Calculated properties

the reaction CHCC* → CH* + C2* on Si-terminated IrSi(011) (axes b < a < c) | optB88-vdW//rev-vdW-DF2 (remark: not checked against measurements) | energy of reaction with all species adsorbed separately: 0.82 eV
Ru(0001) (clean surface), reaction [C4H9S]* + HfI4 → I* + [C4H9S]HfI3 at a full inhibitor layer of butanethiol (bound by BuSH → C4H9S* + ½ H2; 5.7 per nm²), less one molecule per cell,, 1.57 nm² of surface per supercell | rev-vdW-DF2//r²SCAN+rVV10 (remark: not checked against measurements; the separated products may be too high) | overall energy change of reaction from isolated reactants to isolated products: 0.19 eV
bond-breaking step HCOOH* → COOH* + H* on fluorine-precovered molybdenum (110), 10.7 F nm⁻², slab area 1.12 × 10⁻¹⁴ cm² per cell | r²SCAN+rVV10//rev-vdW-DF2 (remark: not checked against measurements; the layer rearranges into a higher form than its reference, and a lower one may exist; the layer has a lower arrangement that the search missed) | energy of reaction with all species adsorbed separately: -0.55 eV
Rh–C$_2$H$_4$ bond cleavage in adsorbed Rh(C$_2$H$_4$), giving Rh* + C$_2$H$_4$*, on Rh(211) | optB88-vdW//rev-vdW-DF2 (remark: this method puts whole depositions too far uphill) | energy of reaction with all species adsorbed separately: -0.01 eV
OH-functionalized amorphous InGaZnO$_4$ (6.9 groups/nm²), reaction O-H* + BCl3 → O-BCl2* + HCl (first ligand exchange), simulation box cross-sectional area: 1.16 nm2 | RPBE//r²SCAN+rVV10 (remark: not checked against measurements; one patch of a glass that a learned potential made; other bonds change too) | ΔE from infinitely separated reactants to infinitely separated products: -0.44 eV
the reaction PF2* → PF* + F* on Ni/Si-terminated NiSi(111) | RPBE//rev-vdW-DF2 (remark: not checked against measurements) | energy of reaction with all species adsorbed separately: -1.39 eV
reaction Ta((CH3)3CN)(N(CH3)2)2* → Ta((CH3)3CN)(N(CH3)2)* + N(CH3)2* on Si-terminated TaSi2(10-12) | r²SCAN+rVV10//rev-vdW-DF2 (remark: this method puts whole depositions too far uphill) | energy of reaction with all species adsorbed separately: -0.71 eV
the reaction Mo((CH3)3CN)* → Mo(CH3C(CH2)(CH3)N)* + H* on Mo/Si-terminated tetragonal MoSi2(110) | r²SCAN+rVV10//rev-vdW-DF2 (remark: this method puts whole depositions too far uphill) | energy of reaction with all species adsorbed separately: 0.24 eV
reaction Ti(CH3NCH2)(N(CH3)2)2(Cp)* → Ti(N(CH3)2)2(Cp)* + CH3NCH2* on Si-terminated C49-TiSi2(021) (axes a < c < b) | RPBE//rev-vdW-DF2 (remark: this method puts whole depositions too far uphill) | energy of reaction with all species adsorbed separately: -0.28 eV
dissociation of adsorbed SiH$_2$ into adsorbed SiH and H on Ir(111) | RPBE//rev-vdW-DF2 (remark: not checked against measurements) | energy of reaction with all species adsorbed separately: -0.83 eV
surface reaction SiCl$_3$N(CH$_3$)$_2$(a) → N(CH$_3$)$_2$(a) + SiCl$_3$(a) over Ni-terminated Ni$_2$Si(100) (δ phase, axes b < a < c) | r²SCAN+rVV10//rev-vdW-DF2 (remark: not checked against measurements) | energy of reaction with all species adsorbed separately: -0.44 eV
cleavage of iodine from surface-bound AlBrI$_3$, with AlBrI$_2$ and I both staying adsorbed, on Al$_3$Ta(110) terminated by aluminum | RPBE//rev-vdW-DF2 (remark: this method puts whole depositions too far uphill; a bond is so stretched that an adsorbate may be little more than its pieces) | energy of reaction with all species adsorbed separately: -0.93 eV